Computed values

TiMnCoSn [F-43m], +3% biaxial strain in the (001) plane by HISS → softest optical mode frequency at q = 0 (negative if unstable) 211.8 1/cm